First-principles data

Calculations on Si_{i} in rhombohedral perovskite lanthanum aluminum oxide with G0W0 from r2SCAN + r2SCAN relaxation energies (remark: r2SCAN misplaces the host's 4f levels; a lower state may be missing; the host's gap may be too narrow; not converged with the cell's size; not checked against measurements) yield a transition level above valence band (+2/+1) of 4.55 eV and a transition level above valence band (+1/0) of 4.66 eV. With PBEsol on r2SCAN geometries, we obtain for Nb_{Al} in rhodium aluminide (RhAl) (Pm-3m, #221) (remark: not checked against measurements) a solution energy (against bulk Nb and bulk Al) of 2.15 eV. With transition-state theory on r2SCAN+rVV10, we obtain for the reaction O-H* + O-Si(nPr)(OMe)2* → (O)2Si(nPr)(OMe)* + MeOH (later ligand exchange; following O-H* + Si(nPr)(OMe)3 → O-Si(nPr)(OMe)2* + MeOH; the grafted Si is bonded to one O of the surface) on amorphous SiO2 with 4.1×10¹⁴ OH/cm² (1.45 nm² surface cell) (remark: this method missed its lab check on barriers; one patch of a glass that a learned potential made) a log10 of the rate constant of crossing the barrier in s⁻¹ (100 °C) of -3.1, a log10 of the rate constant of crossing the barrier in s⁻¹ (200 °C) of -0.1, a log10 of the rate constant of crossing the barrier in s⁻¹ (300 °C) of 1.8 and a log10 of the rate constant of crossing the barrier in s⁻¹ (400 °C) of 3.2. With r2SCAN, we obtain for Co on B's site in BN (F-43m) (net spin 2 μB at charge 0 and 3 μB at charge -1) (remark: such energies were too low in their lab check) a vertical emission energy if radiative (electron capture at charge 0) of 2.56 eV, a vertical photoionization energy (electron release from charge -1) of 3.50 eV, a vertical emission energy if radiative (hole capture at charge -1) of 1.49 eV and a vertical photoionization energy (hole release from charge 0) of 2.44 eV. Calculations on AlSb:Si (F-43m, [Si] = 1.1×10²¹ cm⁻³, 6.25% of the Sb sublattice) (neutral dopants in a periodic supercell, lattice constants fixed at the undoped r2SCAN+rVV10 values, without SOC) with TASK on r2SCAN geometries (remark: not checked against measurements) yield a band velocity relative to the undoped band's (corrected for the array's band folding, at the Fermi surface) of 1, a spectral weight kept by the unfolded band (at the Fermi surface) of 96 %, a share of the band on Si (at the Fermi surface) of 5.0 % and a share of the band on the replaced atom before doping (at the Fermi surface) of 5.4 %. With LAK with a full core hole on r2SCAN geometries, we obtain for an O atom (neighbours Ga at 1.88 Å (which has 4 O), Zn at 2.06 Å (4 O), Zn at 2.09 Å (4 O), In at 2.17 Å (5 O); 2.38 Å from the defect) at an O vacancy (charge +2; the missing O was bonded to 1 Ga and 3 Zn; nearest metals Zn at 2.2 Å, Ga at 2.3 Å, Zn at 2.5 Å, Zn at 2.6 Å and Ga at 3.1 Å) in amorphous mixed oxide of indium, gallium and zinc in the atomic proportions 1:3:6 (convolved with a 1 eV broadening function, energies calibrated on the observed peak of ZnO) (remark: not checked against measurements; a learned potential made the glass; includes a lasting rearrangement of the glass) a peak cross-section of the O K-edge absorption (1st of 4 peaks) of 1.30 Mb, a peak cross-section of the O K-edge absorption (2nd of 4 peaks) of 0.77 Mb, a peak cross-section of the O K-edge absorption (3rd of 4 peaks) of 0.44 Mb and a peak cross-section of the O K-edge absorption (4th of 4 peaks) of 0.45 Mb. With r2SCAN+rVV10, we obtain for an unsupported 8-cation-layer HfO2 (100) slab cleaved from the tetragonal P42/nmc phase (planes indexed using lattice constants 3.6, 3.6, 5.2 Å, after adsorption of 4 H2O on each face of the 37 Å² cell) (remark: not checked against measurements; it may have no barrier to the lower form; some molecules are loosely bound and turn easily; sensitive to the arrangement of H; only metastable) a change from the bulk in the spacing between cation layers 7 and 8 (counted from the face with the higher vacuum level) of -10.9 %. With PBEsol, we obtain for substitutional S on Ru sites at the RuAl(110)/O-terminated α-quartz SiO2(0001) coincidence interface (area per solute 1.26 nm², supercell with 10:6 surface cells, rotation angle 0°, in-plane strains in SiO2 of 1.1% and -1%) (remark: the same calculation in r2SCAN missed its lab check; an idealized interface, with no sites tried inside the SiO2; the partner has distorted; the interface was relaxed in a higher electronic state; the conductor would break within itself first; the fracture surfaces are metastable; the bare oxygen-rich face may have a lower form) a Rice-Wang change in the work of separation per solute atom (negative if embrittling) (solute on the RuAl fracture surface) of 0.59 eV. With HSE06, we obtain for Si on Ga's site with added H near the interface of Al2O3 on GaN(0001) (in the GaN, 0.9 Å away from interface 1 with Al2O3, gallium face (0001)) (remark: one site in one model; the passivant doesn't stay bonded at the defect; not checked against measurements) a binding energy (positive if bound) relative to a free H atom (charge +1 before and after) of -0.33 eV, a binding energy (positive if bound) relative to a free H atom (Fermi level at the VBM of GaN) of 3.92 eV and a binding energy (positive if bound) relative to a free H atom (Fermi level at mid-gap of GaN) of 2.31 eV. Calculations on HfO2:(Ba,W) in the polar Pca2₁ phase, on 6.25% and 6.25% of cation sites respectively (relaxed lattice parameters and positions (zero stress), one Hf28Ba2W2O64 SQS, no configurational averaging) with r2SCAN+rVV10 yield a mean static permittivity (at fixed strain) of 25.8, a static permittivity along the long axis a (at fixed strain) of 22.0, a static permittivity along b (at fixed strain) of 29.3 and a static permittivity along the polar axis c (at fixed strain) of 26.1. With HSE06, we obtain for the Sc_{Al}–Ti_{Al} pair in wurtzite aluminum nitride (charge 0, spin 1/2, about Cs symmetry, nucleus: Ti with 4 N at 1.96 to 2.04 Å, part of the defect and with the most spin) (remark: transition-metal guests' couplings missed their lab check; the orbital term is left out, and may be large) an axial ⁴⁷Ti hyperfine coupling b (A∥ = a + 2b) of 13.3 MHz. Calculations on a free-standing (011) slab of polar orthorhombic (Pca21) ZrO2 with 8 cation layers (ε_biaxial = -1.5%, bare slab, polar axis ∥ [001]) with r2SCAN+rVV10 (remark: not checked against measurements; it may have no barrier to the lower form; only metastable) yield a polar displacement in the film's middle as a share of the bulk's (along the bulk's direction) of 56 %, a polar displacement of the cations relative to the anions in the film's middle (in-plane magnitude) of 0.179 Å and a polar displacement of the cations relative to the anions in the film's middle (toward the positive face) of 0.068 Å. With LAK on r2SCAN geometries, we obtain for a Zn atom (bonded to 4 O; 2.98 Å from the defect) at an O vacancy with two H 4.3 Å away (charge 0; as two H on metals; the missing O was bonded to 4 In; the metals nearest to the vacant site are In at 2.2 Å, In at 2.7 Å, In at 2.7 Å, In at 2.9 Å and Zn at 3.0 Å) in amorphous indium zinc oxide with an atomic In:Zn ratio of 1:2 (remark: such values missed their lab check; a learned potential made the glass; includes a lasting rearrangement of the glass) a quadrupole coupling C_Q of ⁶⁷Zn of 18.8 MHz. With r2SCAN+rVV10 on rev-vdW-DF2 geometries, we obtain for an ordered monolayer of the amine C8H19N (R-NH2 → RNH2*, R = octyl) on bare Ag(111) (4.63 molecules per nm², 1 per cell) (remark: this kind of calculation missed its lab check; such changes were mostly too negative) a change in work function on coating of -2.46 eV. With r2SCAN-D4/SMD//B3LYP-D4, we obtain for the aqueous oxidation of the Si-H bond of SiH2(CH3)-H (a cluster model of hydrogen-rich SiC or SiCO) by HO2⁻ (3 further explicit waters, etchant at 1 mol/L, multistep oxidation) (remark: this method missed its lab check) a Gibbs energy barrier at 25 °C (largest rise from the reactants or any minimum reached first) of 44.5 kJ/mol and a log10 of the Eyring rate per bond in s⁻¹ (25 °C, 1 mol/L of etchant) of 5.0. Calculations on the nearest metal to an H on metal at interstitial H (charge -1) in amorphous indium zinc oxide with an atomic In:Zn ratio of 1:1 with HSE06 ΔSCF on r2SCAN geometries (remark: not checked against measurements; a learned potential made the glass; some sites aren't minima in HSE06; some sites include a lasting rearrangement of the glass; most sites probably have a lower form) yield a scatter (1σ) of the core-level In 3d binding-energy shift (over 11 sites where that is In) of 0.30 eV. Calculations on an Al atom (bonded to 1 H at 1.76 Å and 4 N at 1.93 to 2.00 Å; bonded to the added H; 1.6 Å into the Al0.25Ga0.75N from the interface at the Ga face (0001) of GaN) at interstitial H (charge -1; 2.3 Å into the Al0.25Ga0.75N from the interface at the Ga face (0001) of GaN) in a stack of fully strained Al0.25Ga0.75N on (0001) GaN with r2SCAN ΔSCF on HSE06 geometries (remark: atoms' shifts narrowly missed their lab check; one small model of the interface; the alloy is an ordered stand-in; the frozen core made Al's shifts 12% off in test molecules) yield a core-level Al 2p binding-energy shift (relative to the mean line inside the Al0.25Ga0.75N without the defect) of -0.57 eV. With r2SCAN, we obtain for BAs (F-43m) with Si on 3.12% of the B sites (1.1×10²¹ cm⁻³) (periodic array of neutral dopants, at the undoped r2SCAN lattice, no spin-orbit coupling) (remark: the same calculation in HSE06 missed its lab check) a calculated change in the band gap on doping (between the host-like band edges) of -0.066 eV. Calculations on the second transition state in the aqueous cleavage of the Ge-Ge bond of GeH2(GeH3)-GeH3 (a cluster model of germanium) by F⁻ (1 further explicit water, etchant at 1 mol/L, direct path with no adduct; at this point: Ge-O forms and H transfer) with ωB97M-V/SMD//B3LYP-D4 yield an intrinsic atomic orbital charge on the central Ge of 0.72 e, an intrinsic atomic orbital charge on the leaving Ge of -0.08 e and a Ge-O Wiberg bond order (forming bond) of 0.38. With r2SCAN, we obtain for vacancy-trapped boron in tantalum metal (Ta) (P42/mnm, #136) (lowest-energy Ta site, B coordinated by 10 Ta) a shortest B-Ta distance of 2.46 Å and a distance of B from the nearest ideal Ta site (a vacated one) of 0.47 Å. With HSE06, we obtain for the Cu_{Zn}–Li_{Zn} pair in zincite (zinc(II) oxide) (charge 0, spin 1, about Cs symmetry, nucleus: O with 1 Cu at 1.85 Å, 2 Zn at 1.97 Å and 1 Li at 2.17 Å, 1.85 Å from the atom with the most spin) a principal ¹⁷O hyperfine value (smallest in size) of -0.77 MHz, a principal ¹⁷O hyperfine value (middle in size) of 8.34 MHz, a principal ¹⁷O hyperfine value (largest in size) of -62.1 MHz and a core-polarization part of the isotropic ¹⁷O hyperfine coupling of 22.6 MHz. With HSE06, we obtain for the B_{C}–H_{i} pair in 3C-silicon carbide (F-43m, #216) (+1 charge state in 3C, total spin 1/2, near-C_2v symmetry) (remark: probably depends on the cell's size) a net spin on all the B atoms of 0.24 electrons, a net spin on all the C atoms of 0.60 electrons, a net spin on all the H atoms of 0.01 electrons and a net spin on all the Si atoms of 0.15 electrons. With HSE06 on r2SCAN+rVV10 geometries, we obtain for tungsten diselenide (WSe2) (P63/mmc, #194) (2H, tensile loading ∥ [10-10], uniaxial stress state) (remark: the same calculation in r2SCAN+rVV10 missed its lab check) an ideal tensile strength (estimated at r2SCAN+rVV10's peak strain) of 24.5 GPa. Calculations on the reaction CHC(O)O* → CC(O)O* + H* on Ir(100) with rev-vdW-DF2 (remark: not checked against measurements) yield a reaction energy (each species adsorbed separately) of 0.23 eV.